{"compound": "lithium chromate(V)", "space_group": "P2_12_12_1, No. 19", "method": "r2SCAN+U shifted to the HSE06 gap", "refractive index at long wavelengths": 1.91, "electronic permittivity": 3.65, "refractive index at 589 nm": 2.08, "birefringence at long wavelengths": 0.029, "birefringence at 589 nm": 0.091, "onset of direct absorption at 1 per μm [eV]": 2.44}